According to RPBE on r²SCAN geometries, W diffusion via vacancies in zirconium nitride [Fm-3m, #225] (on Zr's site, paired with a vacancy of Zr, rich limits set by the pure elements or spontaneous vacancies, ignoring other compounds) (remark: the same calculation in r2SCAN missed its lab check; diffusion in real samples may be far faster) has an activation energy of diffusion with equilibrium vacancies, Zr-rich of 5.41 eV and an activation energy of diffusion with equilibrium vacancies, N-rich of 3.44 eV.
At the hybrid DFT (HSE06) level, the N–F complex (N_O–F_i) in α-quartz silica [P3_221, #154] (charge -1, spin 1/2, about C1 symmetry, nucleus: O with 2 Si at 1.61 to 1.62 Å, 2.8 Å from the atom with the most spin) shows a site-projected net spin of p character (PAW sphere) of 0.013 electrons.
According to rev-vdW-DF2, Ti(cyclo[CCHCHCHCH])Cl3 adsorbed on Al-terminated Al3Ti(110) has a total net Bader charge summed over the adsorbate atoms of -2.24 e, an adsorption-induced work function shift Δφ for a surface area of 1.4 nm² per adsorbate of 0.25 eV and a largest harmonic frequency of the adsorbed species of 3126 cm^-1.
According to RPBE//r²SCAN+rVV10, the etch step (*Si)2SiCl2 + Cl(g) → (*Si)SiCl3 + *Si• (Cl• breaking the Si-Si back bond; once the site has reacted with 1 Cl2) on Si(111) covered by 1 ML Cl (one per top Si atom) (1.15 nm² cell) (remark: not checked against measurements; an adsorbed atom starts beneath the surface; includes the strain of a crowded layer; its electronic state is in doubt; other bonds change too; without the halogen atom's spin-orbit coupling) has an energy of reaction, separated reactants to product of -2.89 eV.
According to DFT (r2SCAN), wurtzite BeO with Zn on 50% of the cation sites (stress-free, one quasi-random Be24Zn24O48 cell) (remark: not checked against measurements) has an a lattice parameter of 2.975 Å and a c-axis lattice constant of 4.768 Å.
At the RPBE level, Pd_Co at the prismatic ⟨a⟩ edge dislocation in cobalt [P6_3/mmc, #194] (Burgers vector 1/3⟨11-20⟩, line along [0001], glide plane (1-100), one defect per 8.2 Å of line) (remark: the same calculation in r2SCAN missed its lab check in other metals) shows a defect–dislocation interaction energy, with attraction counted as positive of 0.82 eV.
According to HSE06 on r²SCAN geometries, an In atom (bonded to 5 O; 3.86 Å from the defect) at interstitial H (charge +1; as a hydroxyl; nearest metals Ga at 2.3 Å, Ga at 2.3 Å, Zn at 2.7 Å, In at 2.8 Å and Zn at 3.0 Å) in amorphous In-Ga-Zn-O (In:Ga:Zn = 2:1:2) (remark: such values missed their lab check, which had only other elements; a learned potential made the glass; the sign means little, as η is near 1) has a ¹¹⁵In C_Q of -208 MHz.
According to B2GP-PLYP-D3(BJ)//ωB97X-D3(BJ), the gas-phase dissociative electron attachment e⁻ + C3H8 → iPr⁻ + H (parent molecule: propane) (remark: not checked against measurements) has a thermochemical threshold Eth(0 K) of 4.41 eV.
According to r²SCAN+rVV10, wurtzite-type GaN with scandium substituted on 16.7% of the cation sites ((0001) film at -1% biaxial strain, one quasi-random Ga40Sc8N48 cell) (remark: not checked against measurements) has a k_t² of 2.8 %.
At the ωB97M-V//ωB97X-D3(BJ) level, the process e⁻ + Ga(O2CH)2 → Ga(O2CH) + O2CH⁻ (dissociative attachment, gas phase) (remark: not checked against measurements) shows a thermochemical threshold Eth(0 K) of -1.18 eV.
At the DFT (r2SCAN) level, Al substituting for C in dimolybdenum carbide [Pbcn, #60] shows a Bader charge on Al of 1.27 e, a μ(Al) of 0.0 Bohr magnetons, a trace of the relaxation volume tensor of 13.5 Å³ and a minimum Al-Mo distance of 2.30 Å.
At the PBEsol on r²SCAN+rVV10 geometries level, perovskite SrTiO3:Mg,La (1 Mg_Ti + 2 La_Sr per 4 f.u.) (lowest arrangement found, stress-free, space group P1, pseudocubic axes a ≤ b ≤ c) (remark: not checked against measurements) shows a mean Born effective charge Z*aa of Sr of 2.55 e, a bb component of the Born effective charge tensor averaged over Sr sites of 2.77 e, an avg. Sr Born effective charge (BEC, cc component) of 2.59 e, a mean Born effective charge Z*aa of La of 4.35 e, a bb component of the Born effective charge tensor averaged over La sites of 3.81 e and an avg. La Born effective charge (BEC, cc component) of 4.47 e.
At the HSE06-D3//r²SCAN+rVV10 level, ZnEt2 adsorbed on bare β-Si3N4(0001) (coverage 0.67 per nm², reacted: split into ZnC2H5 (on N and Si) and C2H5 (on Si), 1 Zn-C bond opened) (remark: not checked against measurements; the surface is metastable, as it has a lower form; other products may be lower) shows an adsorption energy of the reacted state relative to the gas-phase molecule (negative if exothermic) of -4.66 eV.
According to transition-state theory on rev-vdW-DF2//r²SCAN+rVV10, bis(tert-butylimido)bis(dimethylamido)molybdenum adsorbed on bare tungsten(110) (1.48 nm² cell) (remark: this method missed its lab check on desorption) has an activation energy of non-dissociative desorption at 250 °C (Arrhenius) of 4.85 eV, a log10 of the rate constant for non-dissociative desorption in s⁻¹ at 150 °C of -33.3, a log10 of the rate constant for non-dissociative desorption in s⁻¹ at 250 °C of -22.2, a log10 of the rate constant for non-dissociative desorption in s⁻¹ at 350 °C of -14.7 and a log10 of the rate constant for non-dissociative desorption in s⁻¹ at 450 °C of -9.4.
At the HSE06 on r²SCAN geometries level, an H atom (of a hydroxyl; nearest O at 0.967 and 2.61 Å; its O has Zn at 2.14 Å (which has 5 O), In at 2.18 Å (6 O), In at 2.37 Å (6 O)) at interstitial H (charge +1; as a hydroxyl; nearest metals Zn at 2.5 Å, Zn at 2.6 Å, In at 2.7 Å, In at 2.8 Å and Ga at 2.9 Å) in amorphous In-Ga-Zn oxide (In:Ga:Zn = 1:1:2) (remark: such values missed their lab check, which had only other elements; a learned potential made the glass; includes a lasting rearrangement of the glass) shows a ²H quadrupole coupling constant C_Q of 0.303 MHz and a ηQ of 0.03.
At the rev-vdW-DF2//r²SCAN+rVV10 level, the etch step (*Ge)2(*SiH)GeH + HCl(g) → (*Ge)2(*SiH)GeCl + H2(g) (HCl replacing H) on Si0.5Ge0.5(100)-(2×1) slab with every dimer atom bonded to a single H (1.22 nm² cell) (remark: not checked against measurements; one random arrangement of the alloy) shows a reactant adsorption energy before reaction (negative means binding) of -0.18 eV, a ΔE_rxn (separated reactants → separated products) of -0.73 eV, an energy of the adsorbed product state with respect to the separated reactants of -0.78 eV and a ΔE_des of the gaseous product of 0.05 eV.
According to DFT (r2SCAN), a peroxide O-O bond arising from self-trapping of holes (net charge +2) in amorphous In-Ga-Zn-O with [In]:[Ga]:[Zn] = 3:1:2 (on atoms within a few Å of an O site at the top of the valence band, originally bonded to Ga at 1.97 Å, Zn at 1.97 Å, Zn at 2.01 Å, Zn at 2.03 Å) (remark: a learned potential made the glass; not checked against measurements, and a related check on crystals missed; a single hole may be bound too weakly; one site in one model; the holes would rather be in the valence band) has an effective U parameter (correlation energy) of 0.13 eV.
According to DFT-PBEsol, isolated Au_ad on pseudomorphic Au_2ML/Ru(0001) (remark: the same calculation in r2SCAN+rVV10 missed its lab check on metal adatoms; the adatom is metastable, as it's lower once it enters or rearranges the surface; the added element's arrangement is assumed) has an adsorption energy relative to the free atom (negative = bound) of -2.498 eV.
According to r²SCAN-D4//ωB97X-D3(BJ), the gas-phase dissociative electron attachment e⁻ + ZnMe2(thf) → ZnMe(thf)⁻ (as loosely held pieces) + CH3 (thf: tetrahydrofuran) (remark: not checked against measurements) has a thermochemical threshold Eth(0 K) of 2.24 eV.
At the DFT-PBEsol level, Ga substituting for Si in B20 cobalt monosilicide (remark: not checked against measurements) shows a change in defect formation energy at -1.5% volumetric strain under hydrostatic deformation of 66 meV, a change in defect formation energy at +1.5% volumetric strain under hydrostatic deformation of -65 meV, a change in defect formation energy at -2% biaxial strain in the (001) plane of 114 meV, a change in defect formation energy at +2% biaxial strain in the (001) plane of -99 meV, a strain-induced shift in formation energy, uniaxial stress along [100], ε = -1% of 20 meV and a strain-induced shift in formation energy, uniaxial stress along [100], ε = +1% of -18 meV.
According to a collision-limit estimate on ωB97M(2)//PBE0-D3(BJ), the gas-phase reaction Si2H6 → SiH3 + SiH3 (remark: not checked against measurements) has an upper-limit estimate of log10(k∞ / s⁻¹) at T = 200 °C of -17.4, an upper-limit estimate of log10(k∞ / s⁻¹) at T = 300 °C of -11.3 and an upper-limit estimate of log10(k∞ / s⁻¹) at T = 400 °C of -7.0.
At the hybrid DFT (HSE06) level, Ag on Ti's site in rutile TiO2 [P42/mnm] (net spin 0 μB at charge +1 and 1 μB at charge 0) (remark: the same atoms are lower as another defect; depends on the cell's size; from an extrapolated curve; such barriers missed their lab check, and real ones can be far lower) shows a classical barrier for electron capture at charge state +1 (configuration-coordinate diagram) of 0.90 eV.
At the RPBE//rev-vdW-DF2 level, the reaction CN* → C* + N* on Ir(111) precovered with 7.8 CH per nm² (1.03 nm² cell) (remark: not checked against measurements) shows a reaction energy for separately adsorbed reactants and products of 1.47 eV.
According to ωB97X-D3(BJ), the gas-phase insertion TaF5 + SiH2 → Ta(SiH2F)F4 has an entropy of reaction at 298 K and 1 bar of -136.5 J/(mol K) and a zero-point energy difference (products minus reactants) of 16.0 kJ/mol.
According to B3LYP-D4/C-PCM, the second transition state for cleavage of the Si–Sn bond in the SiGeSn cluster model SiH3-SnH3 by OH⁻ in water (3 further explicit waters, etchant at 1 mol/L, associative path; at this point: Si-Sn breaks) has a Si–Sn distance to the leaving group of 2.713 Å and a magnitude of the imaginary vibrational frequency of 236 cm^-1.
According to r²SCAN+rVV10, bis(cyclopentadienyl)ruthenium adsorbed on a full inhibitor layer of butylphosphonic acid (bound by BuPO3H2 → PC4H10O3* + ½ H2; 5.4 per nm²), less one molecule per cell, on bare copper(111) (1.48 nm² cell) (remark: not checked against measurements; the reference layer relaxed to a lower form) has an E_ads of the molecule (negative = bound) of -0.50 eV.
According to B3LYP-D4/C-PCM, the second intermediate in the aqueous cleavage of the Si-O bond of Si(OH)3-OB(OH)3⁻ (a cluster model of borosilicate glass) by water (3 further explicit waters, in pure water, associative path; at this point: adduct) has a Si–O distance to the leaving group of 1.921 Å.
At the optB88-vdW//r²SCAN+rVV10 level, the reaction pyridine → C5H4N* + H* (by C-H scission) on amorphous WO3 with an OH density of 4.1 nm⁻², as a model of native W oxide (1.46 nm² cell) (remark: r2SCAN+rVV10 missed its lab check on barriers; a lower path may exist; one patch of a glass that a learned potential made) shows an energy barrier with respect to the adsorbed state of 2.66 eV and an energy of the transition state with respect to the separated reactants of 1.39 eV.
According to HSE06 on r²SCAN geometries, the nearest metal to an H on metal at an O vacancy holding one H (charge -1; with two electrons trapped on metals) in amorphous InGaZnO4 with a low mass density of 5.53 g cm⁻³ (remark: such values missed their lab check; a learned potential made the glass; some sites may ionize in a larger cell; most sites include a lasting rearrangement of the glass; most sites are probably less stable than at charge +1) has a zinc-67 quadrupolar coupling magnitude C_Q averaged across 5 sites where the atom is zinc of 22.8 MHz, a smallest magnitude of C_Q = e²qQ/h for ⁶⁷Zn among 5 sites where the species is Zn of 14.4 MHz, an unsigned ⁶⁷Zn QCC (C_Q), max. over 5 Zn sites of 37.8 MHz and a 1σ scatter of absolute ⁶⁷Zn C_Q values over 5 sites occupied by Zn of 9.5 MHz.
According to HSE06 on r²SCAN+rVV10 geometries, monoclinic HfO2 (P21/c) with Y on 6.25% of its metal sites, 1.56% of its O sites vacant as charge compensation and an extra 3.12% vacant without it (stress-free, one quasi-random Hf30Y2O61 cell) (remark: not checked against measurements; an electronic state is unsure) has a highest occupied electronic level measured from that of the polar Pca2_1 structure, with energies lined up at the anions of -0.07 eV and a CBM relative to the polar Pca21 phase's CBM, anion-aligned of -0.02 eV.
At the ωB97M-V//ωB97X-D3(BJ) level, the gas-phase dissociation Me2C=CH2 → CH3CCH2 + CH3 (parent molecule: isobutene) (remark: not checked against measurements) shows a bond dissociation energy D_0 of 4.23 eV.
At the DFT-PBEsol level, the Σ5 (430)//(100) asymmetric [001] tilt boundary in fcc Au (remark: the same calculation in r2SCAN missed its lab check) shows an EGB of 0.533 J/m2.